Relaxed structures from a DFT study of these cases:
- N on O's site with added F near the interface of amorphous HfO2 on amorphous In2O3
- N on O's site near the interface of amorphous HfO2 on amorphous In2O3

They can include metastable forms and reference structures, such as a clean host or a free molecule. Learned potentials proposed many of the starting structures, and made any amorphous part.

A periodic cell (FHf40In52NO157, charge +3, net moment 1 μB), relaxed in r2SCAN:
251
Lattice="11 0 0 0 11 0 0 0 26.2338" pbc="T T T"
O 10.875 9.455 0.023
Hf 7.71 8.125 0.198
Hf 5.551 5.466 0.32
O 9.514 7.14 0.298
O 5.84 9.463 0.251
O 10.96 4.534 0.472
In 1.829 5.605 0.509
In 9.783 0.175 0.604
O 1.072 0.76 0.555
O 3.867 6.435 0.586
O 7.716 0.86 0.725
O 2.699 3.625 0.982
O 2.717 9.54 1.19
In 0.75 2.779 1.26
In 5.742 0.329 1.381
In 4.382 8.288 1.432
O 3.786 1.225 1.583
O 6.479 7.213 1.665
O 8.638 9.35 1.664
O 9.9 1.928 1.849
In 10.648 8.355 1.903
In 7.935 2.846 2.023
O 5.568 4.587 2.096
O 1.467 7.193 2.104
In 2.135 0.128 2.455
O 6.108 1.999 2.639
In 4.188 3.033 2.687
O 1.089 5.052 2.873
O 8.233 4.703 3.035
O 0.206 10.182 3.08
O 1.394 2.016 3.208
O 5.595 10.131 3.208
In 7.448 9.133 3.322
In 6.476 5.92 3.441
O 4.275 7.497 3.431
In 10.125 5.359 3.553
O 10.005 7.466 3.726
In 10.317 1.42 3.868
In 2.461 6.452 3.872
O 8.281 1.984 4.081
O 3.517 4.484 4.172
In 6.352 0.934 4.543
O 7.144 7.542 4.52
O 2.677 10.557 4.495
O 4.35 1.978 4.642
O 10.478 3.462 4.611
In 1.593 3.62 4.63
In 4.252 9.057 4.881
O 7.877 10.406 4.907
In 0.802 9.594 5.056
O 2.26 8.055 5.319
O 6.415 4.974 5.397
In 8.303 3.587 5.456
O 1.341 5.568 5.605
In 8.949 7.506 5.644
O 10.716 0.485 5.669
O 9.264 5.476 5.657
In 4.804 3.675 5.822
In 3.2 0.867 6.115
O 6.703 2.368 6.2
O 5.108 10.674 6.161
O 1.835 2.564 6.415
O 10.342 8.892 6.459
In 8.983 10.575 6.615
O 4.632 7.882 6.689
In 10.803 4.938 6.999
In 2.641 6.719 7.036
In 6.042 6.284 7.1
O 7.573 7.819 7.198
O 4.202 5.158 7.265
O 9.68 3.095 7.37
In 0.343 1.57 7.513
O 4.213 2.305 7.489
O 1.873 10.876 7.554
In 6 1.275 7.805
In 5.776 9.257 7.901
O 7.421 10.707 8.056
O 1.581 5.026 8.186
O 10.089 6.436 8.293
O 10.113 0.079 8.37
In 2.963 3.592 8.54
In 0.304 9.24 8.547
O 7.293 5.067 8.579
O 1.629 7.684 8.561
O 4.712 10.866 8.974
In 8.288 7.073 9.082
O 6.027 7.561 9.186
In 8.724 3.445 9.279
O 1.516 2.155 9.353
In 2.652 0.298 9.526
O 6.63 2.292 9.55
In 0.665 6.069 9.739
O 9.52 8.789 9.743
O 10.421 4.349 10
In 8.69 10.78 9.998
In 6.03 4.331 10.09
O 4.048 4.198 10.227
O 1.18 10.102 10.38
O 3.301 8.228 10.517
O 9.331 1.788 10.601
In 5.598 0.734 10.784
O 6.775 9.994 10.771
In 0.346 2.866 11.096
N 3.88 7.295 11.096
In 6.065 8.034 11.2
O 3.621 0.99 11.277
O 7.738 4.186 11.287
O 7.965 7.062 11.263
O 1.632 4.79 11.487
O 0.495 7.215 11.481
F 5.734 5.77 11.834
In 9.629 8.234 11.865
In 1.715 8.901 11.947
In 3.581 5.209 12.074
O 8.99 10.264 12.122
In 8.265 2.495 12.371
O 6.646 1.183 12.486
O 1.05 1.741 12.766
O 10.154 3.767 12.869
In 7.905 5.567 12.917
In 3.127 2.076 12.965
In 0.282 5.541 13
O 4.472 3.609 13.129
O 5.806 8.7 13.143
In 7.125 10.302 13.275
O 0.134 9.031 13.379
O 9.542 6.783 13.474
O 3.075 9.042 13.477
In 10.165 10.81 13.755
O 9.269 1.636 14.011
O 7.261 3.545 14.128
O 3.95 6.078 14.081
O 1.547 4.085 14.231
O 6.691 6.026 14.543
O 3.696 0.96 14.585
Hf 0.164 2.695 14.563
Hf 4.508 8.106 14.712
O 8.767 9.362 14.701
Hf 5.408 4.305 14.831
O 0.794 6.482 14.825
In 2.255 10.432 14.835
O 0.531 0.576 15.14
O 6.925 0.38 15.159
Hf 10.466 7.982 15.236
Hf 7.976 2.252 15.626
Hf 2.44 5.518 15.559
O 9.695 3.652 15.664
O 1.219 8.866 15.747
O 6.19 8.434 15.77
O 3.597 3.858 15.912
O 3.891 9.748 16.037
Hf 4.945 0.634 16.208
O 5.923 2.635 16.211
O 9.205 6.53 16.275
O 3.382 7.206 16.301
Hf 7.136 6.848 16.451
Hf 8.078 10.096 16.548
O 9.176 0.839 16.561
O 0.931 2.478 16.569
O 5.702 5.357 16.697
O 10.037 9.334 16.92
Hf 9.395 4.743 17.313
Hf 0.134 0.809 17.414
O 1.776 5.076 17.397
Hf 2.294 8.527 17.408
O 8.043 3.228 17.493
O 6.249 10.723 17.488
O 3.672 1.175 17.616
Hf 2.586 3.134 17.661
O 7.791 8.37 17.752
O 1.537 10.421 17.88
Hf 6.253 4.003 18.025
O 0.677 7.487 18.118
O 7.643 5.624 18.252
O 4.416 3.443 18.556
O 10.628 4.457 18.789
O 8.488 10.374 18.806
O 1.51 1.69 18.935
Hf 9.951 8.617 18.852
O 10.093 1.56 19.035
Hf 6.569 9.663 19.145
O 3.193 9.048 19.203
Hf 2.939 0.154 19.389
Hf 1.223 5.829 19.386
O 5.836 7.832 19.395
O 3.157 6.283 19.58
O 2.144 3.896 19.651
O 9.055 7.194 19.905
O 4.974 10.721 19.915
Hf 0.247 2.93 20.142
O 6.141 4.464 20.094
Hf 7.146 6.396 20.235
O 10.51 9.906 20.268
Hf 8.951 0.59 20.428
Hf 4.099 3.66 20.535
Hf 4.035 7.672 20.536
O 7.214 1.782 20.595
O 0.502 7.429 20.642
O 3.673 1.697 20.787
O 7.202 10.216 21.058
O 0.295 4.904 21.192
O 1.941 10.734 21.205
O 9.594 2.472 21.343
O 8.445 5.118 21.288
Hf 5.638 0.765 21.548
O 5.481 6.642 21.534
Hf 7.468 3.472 21.833
Hf 9.907 6.517 21.847
Hf 0.858 9.09 21.755
O 1.101 2.456 21.996
O 3.209 4.71 22
O 7.814 7.565 22.009
O 2.786 8.049 22.068
O 5.385 2.837 22.156
O 9.328 0.106 22.375
O 10.024 8.505 22.655
O 4.262 10.902 22.729
Hf 2.479 1.038 22.824
Hf 8.06 9.537 22.885
Hf 1.328 4.422 23.024
O 6.479 4.759 23.209
O 0.66 6.435 23.221
Hf 10.246 1.758 23.282
Hf 6.498 6.777 23.395
O 6.791 0.302 23.504
O 8.235 2.767 23.516
Hf 4.463 4.363 23.617
O 6.176 8.807 23.651
O 0.818 0.554 23.801
O 3.017 2.786 23.819
O 9.221 6.252 23.914
O 1.166 8.995 23.85
O 10.789 3.618 24.041
O 4.577 6.396 24.014
Hf 2.637 7.279 24.024
O 2.499 5.192 24.534
Hf 5.035 10.277 24.528
Hf 10.48 7.834 24.699
O 8.598 8.997 24.809
O 3.139 0.378 24.883
O 3.54 8.872 24.946
O 9.366 1.094 25.014
Hf 7.438 1.749 25.084
In 9.402 4.7 25.323
O 6.896 6.53 25.441
O 4.982 3.857 25.521
O 5.49 1.106 25.566
O 1.285 7.326 25.641
Hf 1.798 10.028 25.578
In 3.575 2.2 25.861
O 7.841 3.569 26.184

A periodic cell (FHf40In52NO157, charge +4), relaxed in r2SCAN:
251
Lattice="11 0 0 0 11 0 0 0 26.2338" pbc="T T T"
O 10.917 9.546 0.027
Hf 5.463 5.594 0.143
O 9.526 7.213 0.249
Hf 7.725 8.272 0.181
O 5.881 9.572 0.243
In 9.833 0.267 0.61
O 1.128 0.87 0.564
O 10.955 4.652 0.565
O 3.827 6.574 0.58
In 1.775 5.785 0.662
O 7.725 0.977 0.792
O 2.73 3.758 0.917
O 2.852 9.741 1.15
In 0.82 2.9 1.34
In 5.734 0.438 1.383
In 4.383 8.379 1.476
O 3.812 1.37 1.579
O 6.508 7.461 1.749
O 8.697 9.418 1.672
O 9.964 2.019 1.849
O 5.632 4.748 1.945
In 10.693 8.397 1.893
In 7.976 2.891 1.984
O 1.468 7.35 2.127
In 2.203 0.186 2.488
In 4.23 3.24 2.484
O 6.086 2.162 2.717
O 8.356 4.725 2.974
O 1.208 4.83 2.976
O 0.208 10.281 3.094
In 7.371 9.109 3.239
O 5.585 10.226 3.2
O 1.458 1.998 3.259
In 6.623 5.935 3.337
O 4.193 7.505 3.442
In 10.259 5.308 3.519
O 10.084 7.431 3.717
In 10.387 1.408 3.835
In 2.318 6.518 3.826
O 8.347 1.983 4.055
O 3.661 4.317 4.182
In 6.464 0.945 4.471
O 7.15 7.542 4.51
O 2.689 10.533 4.552
O 10.571 3.402 4.739
In 1.715 3.543 4.704
In 4.182 8.943 4.934
O 7.838 10.359 4.882
In 0.78 9.613 5.033
O 4.518 1.675 5.059
O 6.572 4.898 5.277
O 2.185 8.068 5.395
In 8.455 3.557 5.467
In 8.997 7.501 5.55
O 1.501 5.521 5.645
O 9.374 5.476 5.647
O 10.759 0.528 5.687
In 5.001 3.572 5.651
O 6.846 2.324 6.249
In 3.193 0.643 6.33
O 10.326 8.914 6.448
O 4.933 10.268 6.465
In 9.009 10.62 6.542
O 2.055 2.519 6.579
O 4.591 7.443 6.643
In 10.891 4.947 7.009
In 6.147 6.047 7.04
In 2.587 6.777 7.086
O 7.634 7.667 7.132
O 9.75 3.126 7.415
In 0.323 1.581 7.533
O 4.663 4.47 7.495
In 6.005 8.995 7.719
O 1.728 10.779 7.675
In 6.044 1.244 7.771
O 7.381 10.662 7.882
O 1.754 5.043 8.209
O 4.038 1.388 8.33
O 10.234 6.492 8.276
O 10.011 0.126 8.363
In 3.027 3.411 8.504
O 7.425 5.02 8.559
In 0.235 9.243 8.561
O 1.689 7.742 8.711
In 8.373 6.989 9.046
O 6.087 7.415 9.076
In 8.72 3.409 9.305
O 1.391 2.202 9.385
O 6.617 2.305 9.504
In 2.465 0.357 9.642
O 9.428 8.799 9.704
In 0.732 6.024 9.777
O 3.83 9.329 9.831
In 5.957 4.4 9.927
O 10.357 4.406 10.037
In 8.604 10.801 9.972
O 4.009 4.087 10.265
O 6.497 10.185 10.258
N 3.189 8.451 10.448
O 0.941 10.186 10.461
O 9.262 1.794 10.653
O 3.825 7.412 10.753
In 5.578 0.965 10.864
In 6.009 8.195 10.973
In 0.287 2.897 11.128
O 7.857 7.124 11.186
O 3.603 0.986 11.293
O 7.57 4.197 11.306
O 1.579 4.816 11.489
O 0.406 7.207 11.485
F 5.565 5.918 11.628
In 9.539 8.221 11.839
In 3.542 5.19 12.033
In 1.567 8.915 11.955
O 8.756 10.189 12.097
In 8.213 2.556 12.431
O 6.674 1.117 12.543
O 1.035 1.723 12.757
In 7.688 5.681 12.821
O 10.131 3.73 12.863
O 5.655 8.791 12.894
In 3.083 2.114 12.998
In 0.176 5.548 13.008
O 4.465 3.627 13.131
O 9.405 6.761 13.423
O 0.003 9.028 13.371
O 2.984 9.152 13.42
In 7.027 10.234 13.457
In 10.071 10.821 13.685
O 3.657 6.229 13.878
O 9.237 1.637 14.034
O 7.254 3.521 14.197
O 1.515 4.08 14.19
O 6.415 6.021 14.411
O 3.692 0.988 14.594
Hf 0.133 2.688 14.566
Hf 4.397 8.105 14.551
O 8.733 9.407 14.735
In 2.199 10.493 14.837
Hf 5.399 4.215 14.865
O 0.65 6.44 14.873
O 0.453 0.577 15.123
O 6.916 0.4 15.222
Hf 10.392 8 15.253
O 6.148 8.478 15.446
Hf 2.377 5.536 15.505
Hf 7.977 2.246 15.688
O 9.693 3.644 15.699
O 1.167 8.89 15.734
O 3.569 3.894 15.873
O 3.827 9.762 16.041
Hf 4.92 0.634 16.243
O 9.039 6.53 16.181
O 3.388 7.212 16.208
O 5.908 2.627 16.255
Hf 7.021 6.909 16.362
O 0.972 2.494 16.534
O 9.192 0.828 16.619
Hf 8.07 10.101 16.616
O 5.703 5.348 16.67
O 9.91 9.111 16.983
Hf 9.342 4.807 17.304
Hf 2.355 8.582 17.349
Hf 0.144 0.891 17.441
O 1.797 5.104 17.38
O 8.039 3.261 17.526
O 6.253 10.819 17.537
O 3.625 1.18 17.618
O 7.405 8.414 17.641
Hf 2.586 3.173 17.659
O 1.426 10.402 17.937
Hf 6.259 4.044 18.056
O 0.78 7.495 18.095
O 7.608 5.682 18.25
O 4.413 3.47 18.541
O 10.619 4.53 18.754
O 8.525 10.29 18.833
O 1.494 1.734 18.937
O 10.072 1.625 19.034
Hf 10.183 8.663 18.984
O 3.197 9.065 19.189
Hf 6.55 9.7 19.169
Hf 2.925 0.18 19.411
Hf 1.254 5.868 19.356
O 5.803 7.897 19.511
O 2.132 3.933 19.632
O 3.195 6.279 19.607
O 9.046 7.311 19.84
O 4.951 10.774 19.922
Hf 0.224 3.005 20.139
O 6.122 4.538 20.095
Hf 7.144 6.468 20.228
Hf 8.943 0.634 20.426
O 10.563 10.047 20.358
Hf 4.086 3.722 20.519
O 7.21 1.85 20.565
O 0.48 7.565 20.581
Hf 4.027 7.687 20.584
O 3.654 1.754 20.784
O 7.197 10.3 21.061
O 0.301 5.005 21.161
O 1.981 10.775 21.227
O 9.579 2.555 21.331
O 8.446 5.203 21.275
Hf 5.632 0.834 21.539
O 5.48 6.667 21.614
Hf 7.479 3.533 21.813
Hf 9.897 6.608 21.843
Hf 0.891 9.165 21.817
O 1.081 2.54 21.991
O 3.203 4.78 21.975
O 7.827 7.656 21.969
O 5.383 2.913 22.127
O 2.777 8.069 22.111
O 9.301 0.208 22.381
O 10.029 8.596 22.657
O 4.274 10.963 22.724
Hf 2.487 1.117 22.814
Hf 8.056 9.627 22.89
Hf 1.315 4.516 23.02
O 6.519 4.797 23.228
O 0.604 6.518 23.214
Hf 10.24 1.849 23.286
Hf 6.61 6.807 23.412
O 6.786 0.354 23.505
O 8.221 2.785 23.482
Hf 4.473 4.434 23.57
O 6.218 8.839 23.689
O 0.816 0.63 23.781
O 3.018 2.868 23.791
O 9.136 6.356 23.882
O 1.193 9.071 23.879
O 10.768 3.725 24.051
Hf 2.673 7.345 24.086
O 4.685 6.415 24.175
O 2.523 5.279 24.474
Hf 5.067 10.344 24.527
Hf 10.488 7.937 24.694
O 3.156 0.462 24.844
O 8.639 9.132 24.815
O 9.367 1.16 25.026
O 3.57 8.949 24.955
Hf 7.455 1.836 25.088
In 9.43 4.858 25.378
O 4.989 3.895 25.472
O 6.952 6.623 25.497
O 5.507 1.181 25.569
O 1.278 7.38 25.622
Hf 1.831 10.136 25.598
In 3.559 2.273 25.815
O 7.901 3.625 26.149

A periodic cell (FHf40In52NO157, charge +4), relaxed in r2SCAN:
251
Lattice="11 0 0 0 11 0 0 0 26.2338" pbc="T T T"
O 10.915 9.473 0.042
Hf 5.53 5.528 0.231
Hf 7.728 8.158 0.246
O 9.521 7.157 0.341
O 5.851 9.496 0.271
O 1.054 0.804 0.558
O 3.843 6.472 0.563
In 9.787 0.178 0.65
In 1.816 5.693 0.728
O 7.716 0.863 0.76
O 10.732 4.616 0.778
O 2.631 3.666 0.878
O 2.85 9.767 1.111
In 0.757 2.792 1.269
In 5.702 0.358 1.393
In 4.299 8.318 1.405
O 3.778 1.349 1.606
O 6.428 7.26 1.622
O 8.702 9.355 1.716
O 9.909 1.952 1.896
In 10.771 8.393 1.946
In 7.928 2.857 1.998
O 5.599 4.637 2.013
O 1.613 7.425 2.089
In 2.14 0.175 2.464
O 6.12 2.034 2.65
In 4.249 3.127 2.669
O 1.292 4.916 2.839
In 10.227 5.245 2.922
O 8.219 4.727 3.104
O 0.258 10.183 3.14
O 1.352 2.004 3.257
O 5.608 10.204 3.256
In 6.367 6.051 3.379
O 4.315 7.535 3.442
In 7.473 9.241 3.355
O 10.172 7.216 3.662
In 2.377 6.582 3.81
In 10.313 1.532 3.951
O 8.3 2.083 4.085
O 3.638 4.584 4.169
In 1.709 3.665 4.53
O 7.312 7.561 4.455
O 2.736 10.62 4.496
In 6.375 1.043 4.557
O 4.348 2.068 4.643
O 10.504 3.698 4.638
In 4.302 9.143 4.844
O 7.886 10.53 4.909
In 0.895 9.701 5.131
In 8.275 3.828 5.25
O 6.415 5.129 5.316
O 2.334 8.121 5.439
In 9.154 7.37 5.514
O 1.51 5.606 5.586
O 10.687 0.489 5.694
In 4.852 3.794 5.817
In 3.219 0.979 6.093
O 6.711 2.558 6.169
O 5.141 10.793 6.167
O 9.131 5.46 6.267
O 1.737 2.7 6.438
O 10.434 8.871 6.422
O 4.769 7.971 6.616
In 8.961 10.465 6.629
In 10.972 4.677 6.763
In 2.866 6.638 6.912
In 6.258 6.457 6.984
O 7.843 7.938 7.115
O 4.19 2.426 7.436
O 9.794 2.974 7.423
O 4.401 5.257 7.355
In 0.33 1.476 7.526
O 1.938 10.934 7.488
In 6.005 1.412 7.74
In 5.751 9.43 7.864
O 7.413 10.837 8.049
O 1.573 5.101 8.148
O 10.105 10.973 8.412
In 2.869 3.554 8.538
O 10.493 6.974 8.49
O 7.38 5.212 8.612
In 0.029 9.043 8.628
O 4.708 0.074 8.932
In 8.387 7.14 9.049
O 6.206 7.728 9.044
In 8.627 3.4 9.116
O 2.414 7.333 9.137
O 1.438 2.117 9.381
In 2.617 0.254 9.503
O 6.606 2.502 9.463
In 0.602 5.846 9.85
O 3.965 8.6 9.856
O 9.327 8.888 9.913
O 10.193 4.356 10.024
In 5.944 4.563 9.98
In 8.597 10.877 10.037
N 3.04 7.843 10.12
O 3.993 4.103 10.224
O 1.308 9.752 10.208
O 9.194 1.857 10.621
In 5.521 1.005 10.754
O 6.67 10.24 10.77
In 6.03 8.264 11.035
In 0.199 2.802 11.095
O 3.529 0.982 11.268
F 5.103 6.268 11.346
O 7.813 7.125 11.279
O 7.329 4.338 11.517
O 1.504 4.676 11.455
O 0.359 7.106 11.526
In 9.5 8.243 11.963
In 1.67 8.686 11.986
In 3.448 5.039 12.077
O 8.874 10.297 12.189
In 8.178 2.668 12.438
O 6.541 1.363 12.501
O 0.965 1.654 12.749
O 10.107 3.688 12.848
In 3.038 2.01 12.998
In 7.602 5.784 12.979
O 5.76 8.75 13.019
In 0.129 5.484 13.052
O 4.421 3.555 13.166
In 6.982 10.435 13.216
O 0.083 9 13.356
O 3.083 9.032 13.393
O 9.386 6.747 13.506
O 3.485 6.201 13.813
In 10.092 10.781 13.801
O 9.204 1.627 14.027
O 1.502 4.012 14.172
O 7.284 3.623 14.309
O 6.122 6.096 14.413
O 3.679 0.892 14.583
Hf 0.127 2.62 14.577
Hf 4.534 7.949 14.556
O 8.795 9.304 14.743
In 2.226 10.354 14.794
Hf 5.36 4.125 14.916
O 0.595 6.335 14.926
O 0.511 0.518 15.15
O 6.914 0.323 15.155
Hf 10.38 7.941 15.296
Hf 2.347 5.482 15.516
O 6.193 8.418 15.614
Hf 7.972 2.176 15.685
O 9.709 3.581 15.716
O 1.185 8.798 15.734
O 3.546 3.832 15.888
O 3.841 9.666 16.039
Hf 4.913 0.524 16.232
O 9.002 6.452 16.208
O 3.421 7.108 16.214
O 5.9 2.522 16.254
Hf 7.017 6.843 16.495
O 9.189 0.734 16.585
O 0.962 2.433 16.556
Hf 8.053 9.994 16.568
O 5.741 5.224 16.707
O 9.927 9.062 17.005
Hf 9.345 4.72 17.321
Hf 2.38 8.503 17.348
Hf 0.145 0.81 17.45
O 1.792 5.034 17.401
O 8.051 3.164 17.541
O 6.266 10.721 17.512
O 3.631 1.1 17.613
Hf 2.582 3.1 17.679
O 7.505 8.33 17.733
O 1.434 10.326 17.945
Hf 6.278 3.933 18.105
O 0.783 7.433 18.104
O 7.615 5.588 18.307
O 4.417 3.384 18.561
O 10.62 4.454 18.77
O 8.534 10.254 18.849
O 1.502 1.659 18.95
O 10.077 1.556 19.047
Hf 10.171 8.597 19.004
O 3.223 9.007 19.179
Hf 6.575 9.646 19.182
Hf 2.933 0.11 19.416
Hf 1.255 5.802 19.366
O 5.817 7.839 19.511
O 3.189 6.23 19.61
O 2.138 3.863 19.65
O 9.055 7.239 19.888
O 4.971 10.728 19.924
O 6.122 4.458 20.13
Hf 0.229 2.934 20.156
Hf 7.147 6.399 20.268
O 10.56 9.974 20.386
Hf 8.959 0.563 20.451
Hf 4.094 3.648 20.544
O 7.225 1.788 20.594
O 0.486 7.501 20.593
Hf 4.026 7.637 20.586
O 3.655 1.683 20.813
O 7.208 10.231 21.087
O 0.298 4.921 21.174
O 1.989 10.697 21.237
O 8.458 5.125 21.297
O 9.596 2.476 21.366
Hf 5.646 0.766 21.557
O 5.472 6.61 21.599
Hf 0.894 9.09 21.843
Hf 7.487 3.469 21.855
Hf 9.918 6.531 21.861
O 1.083 2.463 22.019
O 3.211 4.714 21.984
O 7.83 7.571 22.016
O 2.785 8.024 22.123
O 5.396 2.834 22.159
O 9.311 0.137 22.418
O 10.032 8.515 22.69
O 4.286 10.895 22.74
Hf 2.513 1.056 22.817
Hf 8.067 9.551 22.921
Hf 1.339 4.438 23.034
O 6.511 4.756 23.227
O 0.672 6.448 23.176
Hf 10.263 1.77 23.314
Hf 6.542 6.776 23.423
O 6.804 0.305 23.538
O 8.266 2.773 23.543
Hf 4.473 4.38 23.603
O 6.19 8.807 23.673
O 0.841 0.527 23.795
O 3.033 2.804 23.793
O 9.238 6.253 23.922
O 1.176 8.964 23.922
O 4.644 6.389 24.135
Hf 2.644 7.259 24.098
O 10.839 3.627 24.157
O 2.54 5.193 24.484
Hf 5.048 10.278 24.555
Hf 10.479 7.843 24.742
O 8.606 9.015 24.844
O 3.162 0.432 24.853
O 9.39 1.094 25.05
O 3.533 8.889 24.978
Hf 7.455 1.736 25.099
In 9.381 4.724 25.35
O 4.998 3.862 25.502
O 6.981 6.536 25.455
O 5.498 1.119 25.587
O 1.224 7.187 25.639
Hf 1.803 10.126 25.56
In 3.59 2.245 25.844
O 7.846 3.562 26.189

A periodic cell (FHf40In52NO157, charge +4), relaxed in r2SCAN:
251
Lattice="11 0 0 0 11 0 0 0 26.2338" pbc="T T T"
O 10.914 9.527 0.038
Hf 5.359 5.516 0.148
O 9.531 7.244 0.333
Hf 7.75 8.255 0.266
O 5.854 9.52 0.276
O 10.959 4.594 0.371
In 9.822 0.255 0.62
O 1.111 0.873 0.555
O 7.724 0.927 0.739
O 3.78 6.571 0.651
In 1.694 5.764 0.767
O 2.73 3.742 0.983
O 2.801 9.701 1.167
In 0.766 2.931 1.347
In 5.751 0.404 1.4
In 4.39 8.394 1.486
O 3.809 1.329 1.592
O 8.692 9.498 1.707
O 9.931 2.013 1.855
O 6.648 7.558 1.946
In 7.96 2.865 1.962
O 5.586 4.748 1.967
In 10.643 8.455 1.972
O 1.353 7.323 2.247
In 2.159 0.212 2.458
O 6.117 2.124 2.647
In 4.222 3.174 2.632
O 0.958 4.784 2.837
O 8.273 4.668 3.114
O 0.219 10.27 3.138
O 5.653 10.218 3.25
O 1.369 2.006 3.272
In 6.556 5.981 3.35
In 7.477 9.057 3.38
O 4.257 7.607 3.47
In 10.167 5.467 3.623
O 9.703 7.544 3.73
In 2.417 6.541 3.825
In 10.34 1.448 3.873
O 8.301 1.895 4.046
O 3.474 4.608 4.106
In 6.359 0.96 4.524
O 2.712 10.622 4.51
O 4.295 2.087 4.592
In 1.59 3.654 4.591
O 10.427 3.494 4.824
O 6.992 7.536 4.802
In 4.276 9.182 4.886
O 7.857 10.306 4.998
In 0.849 9.666 5.085
In 8.219 3.653 5.24
O 6.353 4.972 5.222
O 2.271 8.114 5.369
O 1.207 5.652 5.495
O 10.785 0.538 5.694
O 9.135 5.536 5.702
In 4.737 3.771 5.756
In 8.91 7.573 5.786
In 3.228 0.973 6.097
O 6.705 2.475 6.122
O 5.173 10.885 6.147
O 1.854 2.659 6.441
O 10.337 8.938 6.48
In 5.963 6.532 6.602
In 9.057 10.712 6.581
O 4.676 8.193 6.763
In 10.745 4.804 6.871
In 2.515 6.727 6.983
O 4.193 5.388 7.058
In 0.378 1.592 7.54
O 4.255 2.48 7.468
O 9.744 3.014 7.529
O 7.405 7.795 7.544
O 1.914 10.956 7.532
In 6.031 1.446 7.759
In 5.909 9.474 7.893
O 7.517 10.925 7.997
O 1.542 5.009 8.098
O 10.185 6.42 8.147
O 10.189 0.041 8.415
In 2.91 3.6 8.528
In 0.311 9.211 8.531
O 1.674 7.701 8.606
O 7.346 4.995 8.701
O 4.671 10.996 8.864
In 8.444 6.822 9.109
In 8.713 3.378 9.336
O 1.498 2.185 9.406
O 5.071 7.141 9.374
In 2.634 0.333 9.512
O 6.62 2.219 9.627
In 0.68 6.031 9.681
O 9.565 8.694 9.731
N 3.883 7.051 9.756
In 8.699 10.69 9.933
In 6.009 4.25 10.113
O 10.312 4.448 10.131
O 6.635 9.643 10.123
O 4.014 4.21 10.197
O 1.311 9.982 10.347
In 5.591 0.5 10.705
O 9.329 1.72 10.663
O 3.714 7.595 10.901
In 0.287 2.901 11.117
O 7.95 6.941 11.191
In 6.119 7.944 11.236
O 3.639 0.866 11.286
O 7.632 4.052 11.404
O 0.513 7.148 11.447
O 1.633 4.755 11.458
F 5.541 5.858 11.697
In 9.635 8.162 11.832
In 1.799 8.756 11.877
In 3.554 5.059 12.126
O 8.819 10.124 12.071
O 6.626 0.826 12.406
In 8.104 2.28 12.369
O 1.019 1.766 12.743
In 3.135 1.963 12.948
O 10.06 3.876 12.957
In 8.147 5.294 13.025
In 0.337 5.551 13.002
O 5.676 8.774 13.01
O 4.508 3.496 13.117
O 0.162 9.028 13.295
O 3.05 9.017 13.449
O 9.56 6.795 13.459
In 7.135 10.114 13.521
In 10.189 10.791 13.625
O 9.281 1.587 13.977
O 3.902 6.066 14.007
O 7.242 3.32 14.134
O 1.556 4.064 14.204
O 6.748 5.831 14.467
O 3.709 0.901 14.594
Hf 0.154 2.684 14.568
Hf 4.439 8.069 14.669
O 8.842 9.375 14.731
Hf 5.447 4.182 14.84
O 0.808 6.46 14.843
In 2.233 10.403 14.819
O 0.521 0.558 15.099
O 6.966 0.342 15.22
Hf 10.47 7.957 15.249
O 6.226 8.355 15.479
Hf 2.454 5.471 15.562
Hf 8.011 2.177 15.691
O 9.68 3.593 15.698
O 1.209 8.864 15.766
O 3.615 3.813 15.886
O 3.885 9.697 16.044
Hf 4.952 0.598 16.245
O 5.94 2.58 16.247
O 9.174 6.471 16.223
O 3.405 7.166 16.272
Hf 7.127 6.808 16.382
O 0.97 2.47 16.538
O 9.24 0.775 16.604
Hf 8.129 10.04 16.631
O 5.719 5.313 16.659
O 9.967 9.078 16.996
Hf 9.377 4.731 17.338
Hf 0.181 0.833 17.434
O 1.828 5.044 17.403
Hf 2.363 8.527 17.408
O 8.049 3.192 17.537
O 6.279 10.737 17.517
O 3.653 1.121 17.616
Hf 2.614 3.103 17.669
O 7.486 8.345 17.657
Hf 6.274 4.002 18.048
O 1.473 10.356 17.951
O 0.798 7.441 18.131
O 7.646 5.62 18.249
O 4.442 3.406 18.545
O 10.653 4.464 18.774
O 8.541 10.249 18.826
O 1.526 1.677 18.93
O 10.107 1.551 19.029
Hf 10.177 8.597 19.002
O 3.223 9.009 19.225
Hf 6.57 9.629 19.164
Hf 2.951 0.12 19.433
Hf 1.279 5.808 19.395
O 5.819 7.83 19.522
O 2.163 3.871 19.638
O 3.212 6.241 19.63
O 9.038 7.261 19.878
O 4.982 10.719 19.915
Hf 0.254 2.932 20.148
O 6.138 4.492 20.097
Hf 7.144 6.413 20.281
Hf 8.956 0.575 20.426
O 10.568 9.979 20.368
Hf 4.114 3.651 20.525
O 7.223 1.788 20.575
O 0.478 7.503 20.618
Hf 4.047 7.631 20.633
O 3.677 1.686 20.792
O 7.214 10.225 21.056
O 0.332 4.944 21.169
O 1.995 10.705 21.232
O 9.598 2.479 21.323
O 8.471 5.134 21.289
Hf 5.655 0.764 21.549
O 5.494 6.623 21.66
Hf 7.491 3.473 21.823
Hf 0.89 9.111 21.849
Hf 9.897 6.554 21.878
O 1.11 2.461 21.977
O 3.222 4.712 21.96
O 7.831 7.577 22.01
O 5.401 2.853 22.136
O 2.765 7.993 22.145
O 9.298 0.136 22.377
O 10.025 8.536 22.692
O 4.28 10.898 22.726
Hf 2.507 1.061 22.825
Hf 8.055 9.56 22.906
Hf 1.332 4.449 23.02
O 6.529 4.753 23.241
Hf 10.252 1.757 23.275
O 0.55 6.429 23.267
O 6.789 0.303 23.491
O 8.241 2.75 23.49
Hf 6.639 6.754 23.505
Hf 4.473 4.382 23.568
O 6.206 8.789 23.689
O 0.826 0.534 23.758
O 3.003 2.819 23.801
O 9.059 6.311 23.932
O 1.185 8.987 23.912
O 10.766 3.637 23.978
Hf 2.663 7.291 24.136
O 4.698 6.351 24.228
O 2.548 5.231 24.444
Hf 5.056 10.292 24.541
Hf 10.474 7.88 24.756
O 8.613 9.068 24.838
O 3.151 0.424 24.851
O 9.374 1.107 25.008
O 3.566 8.905 24.979
Hf 7.439 1.764 25.079
In 9.397 4.7 25.264
O 4.968 3.814 25.462
O 5.498 1.115 25.565
O 6.878 6.611 25.63
Hf 1.819 10.102 25.608
O 1.274 7.321 25.668
In 3.526 2.236 25.866
O 7.869 3.564 26.137
